[HSE03] BaBi2Te4, sheet: theoretical band gap = 1.5 eV
[optB88-vdW] Nb4W3Mo (Pm, monoclinic): theoretical band gap = 0.0 eV
[HSEsol] PbMgSSe (Pm), at 4 GPa: theoretical band gap = 0.0 eV
[HSE06@PBE] MgZn2S2Se (P3m1, trigonal): theoretical band gap = 2.9 eV
[HSEsol] LiNiP2O7 (C2), +1.6% biaxial strain in the (100) plane: theoretical band gap = 1.2 eV
[rev-vdW-DF2] MnNi2SnS6 (Cm, monoclinic), (001) biaxial strain, ε = +3%: theoretical band gap = 0.0 eV
[PBE] Pb5SSe4 (I4/mmm, tetragonal): theoretical band gap = 0.3 eV
[PBE+D3(BJ)] AsPN2I4 (Cm, monoclinic): theoretical band gap = 1.2 eV
[HSE06@PBE] Ta3NbN4O4 (Cm), -3% biaxial strain in the (100) plane, other dimensions held: theoretical band gap = 3.5 eV
[PBE0] HgPbSe2 (P3m1): theoretical band gap = 1.7 eV
[PW91] La3ReO8 (Cmcm, orthorhombic), uniaxially strained by +0.5% along [100]: theoretical band gap = 1.9 eV
[RPBE] wurtzite AlN (P63mc), +2.4% shear strain between [0001] and [1-100]: theoretical band gap = 4.0 eV; vs observed: unstrained AlN (wurtzite, P63mc): band gap 6.1 eV (0 K)